formula & space group & system & theory & remark & result \\
\hline
the reaction CH3CH2I* → C2H5* + I* on Rh(111) precovered with 1.9 (EtCp) per nm² & - & 1.57 nm² cell & harmonic transition-state theory on r2SCAN+rVV10//rev-vdW-DF2 & the same calculation in rev-vdW-DF2 missed its lab check on clean surfaces' barriers; any barrier to entering the layer is left out; the slab's lower magnetic state isn't used & log10 of the reactive uptake coefficient at 300 °C, excluding site blocking by the layer 0.0 \\
reaction Ir(MeCp)(chd)* + O* → Ir(MeCp)* + cyclo[CH(O)CHCH2CH2CHCH]* on Ir(100) & - & chd: 1,3-cyclohexadiene & harmonic transition-state theory on rev-vdW-DF2 & this method missed its lab check on barriers; the path may rise further; the barrier may be far too high, as the path may not begin at the reactant's lowest pose; only an estimate, as no saddle converged & log10 of the reverse rate constant in s⁻¹ at 300 °C, per site at unit coverages -5.8 \\
α-cristobalite SiO$_{2}$(101) slab bearing 4.9 single silanols (≡Si-OH) per square nanometer of surface & - & band of the Hf-O stretch of OH bonded to Hf (one mode per cell) at the reacting site before the step Hf-O-H* + Ti(OMe)4 → Hf-O-Ti(OMe)3* + MeOH (earlier: HfCl4 binds at O-H and loses Cl as HCl, then H2O replaces the grafted group's Cl with OH, releasing HCl (three times)), 1.6 nm² cell & rev-vdW-DF2 & - & mean bond distance of the stretching bonds 1.925 Å \\
bond scission in Mo(NH$_{2}$)(PF$_{3}$)$_{2}$* to give Mo(PF$_{3}$)$_{2}$* and NH$_{2}$* on a β-Mo$_{2}$N(001) slab terminated by Mo and N atoms & - & - & harmonic transition-state theory on rev-vdW-DF2 & this method missed its lab check on barriers & decadic logarithm of the forward rate coefficient in s⁻¹ at 200 °C 5.2; decadic logarithm of the forward rate coefficient in s⁻¹ at 300 °C 6.7; decadic logarithm of the forward rate coefficient in s⁻¹ at 400 °C 7.8; log10 of the reverse rate constant in s⁻¹ at 300 °C, per site at unit coverages 8.2 \\
cubic yttrium sesquioxide & Ia$\bar{3}$, #206 & (Ca$_{\mathrm{Y}}$–V$_{\mathrm{O}}$) defect complex, charge +1, on the Y site with 6 O at 2.28 Å & r2SCAN meta-GGA & such values missed their lab check, which had only other elements & initial-state Y 3d core-level binding-energy shift relative to the perfect crystal (single atom 3.0 Å from the defect center, lower value of the 2 inequivalent sites at that distance) 0.30 eV; initial-state Y 3d core-level shift (CLS, binding-energy scale) from pristine bulk for one atom in the shell 3.0 Å from the defect center, higher in value of the shell's 2 site classes 0.48 eV; Y 3d E$_{B}$(defective) − E$_{B}$(pristine) in the initial-state picture for an atom 3.3 Å from the defect centre 0.52 eV; initial-state contribution to the Y 3d XPS binding-energy shift from the pristine crystal, averaged over 2 atoms 4.4 Å from the defect centre 0.04 eV \\
MoCp(NO) adsorbed on Mo(111) & - & - & rev-vdW-DF2 & some starts fell apart, so it may be short-lived & shortest Mo(adsorbate)–Mo(surface) bond length 2.45 Å; nearest-neighbour C_ads–Mo_surf distance 2.34 Å; nearest-neighbour N_ads–Mo_surf distance 2.05 Å; nearest-neighbour O_ads–Mo_surf distance 2.17 Å; d$_{max}$(C-C) within the adsorbate 1.44 Å; maximum Mo-C bond length within the adsorbate 2.65 Å \\
Pca2_1 HfO$_{2}$ (001) slab in vacuum (6 cation layers) & - & polar axis c, 1×2 cell, with 2 × (OH⁻ added on the positive face and H⁺ added on the negative face), doped with 1 Nb for Hf and 1 N for O per 52 Å² cell, dopants in the outermost cation layer at the polarization's negative face & PBEsol on r2SCAN+rVV10 geometries & the same calculation in r2SCAN+rVV10 missed its lab check & E$_{seg}$ relative to the middle of the film (negative means favorable) -1.235 eV per Nb \\
rupture of the Si–O linkage of Si(OH)$_{3}$–OSi(CH$_{3}$)$_{3}$ by aqueous HF, as a cluster model of a silylated oxide or low-k film & - & 3 further explicit waters, etchant at 1 mol/L, associative path & ωB97M-V/SMD//B3LYP-D4 & this method missed its lab check & ΔG‡ at 25 °C (maximum rise in G from the reactants or any prior minimum) 62.7 kJ/mol; log₁₀(k$_{TST}$/s⁻¹) per bond (25 °C, [etchant] = 1 M) 1.8; log_10 of the per-bond second-order Eyring rate constant (M⁻¹ s⁻¹) at 25 °C in the dilute limit 1.8 \\
aqueous species Hf(C$_{2}$H$_{5}$O$_{2}$)(OH)$_{5}$²⁻ & - & octahedral, singlet, ligand bound by 1 alcohol O, protonated at alcohol O; ligand, in any protonation state: ethylene glycol & B3LYP-D4/C-PCM with no outer waters & - & harmonic frequency of the highest-energy normal mode 3836 cm-1 \\
alpha-aluminum(III) oxide & R$\bar{3}$c, #167 & (Mg$_{\mathrm{Al}}$–Zn$_{\mathrm{Al}}$) defect complex, charge 0, spin 1, about C1 symmetry, nucleus: O with 3 Al at 1.85 to 1.98 Å and 1 Zn at 1.93 Å, 2.89 Å from the atom with the most spin & PBEsol on HSE06 geometries & - & a$_{iso}$(¹⁷O) -7.25 MHz; anisotropic part b of the ¹⁷O hyperfine interaction (A∥ = a$_{iso}$ + 2b) -12.1 MHz; ¹⁷O C$_{Q}$ -4.08 MHz; spin density integrated over the atom's Voronoi cell 0.148 electrons \\
(0001) face of beta-Si$_{3}$N$_{4}$ bearing 6.0 NH$_{2}$ and 6.0 NH species per square nanometre & - & C atom (in a molecule with no bond to the surface; bonded to 3 H and C; one of 12 alike) of intact adsorbed Hf(OtBu)4, coverage 0.67 per nm² & r2SCAN ΔSCF on r2SCAN+rVV10 geometries & its lab check passed, but had no case like this & C 1s BE (vs. E$_{vac}$ of the adsorbate-free surface, one-point calibration to experiment) 289.33 eV \\
rearranged amorphous InGaZnO$_{4}$ with OH, then modified by adding 5.2 HF per nm² & - & recoil ejection of ZnF from the surface, kick along the outward normal to the group ZnF as a whole with ligands that it shared with its neighbours, which has 3 Zn-O, 1 Zn-F and 1 F-Zn bonds to the surface and whose Zn lies 3.80 Å below the highest atom, 1.16 nm² cell at 0 K, one trajectory after a recoil of 10.98 eV & r2SCAN molecular dynamics & may be off, as the trajectory didn't conserve energy well; a learned potential made the glass & increase in potential energy at t = 10.3 fs 0.83 eV; increase in potential energy at t = 22.3 fs 2.46 eV; increase in potential energy at t = 34.3 fs 3.67 eV; increase in potential energy at t = 48.05 fs 4.65 eV; increase in potential energy at t = 64.29 fs 5.36 eV; increase in potential energy at t = 80.79 fs 5.52 eV \\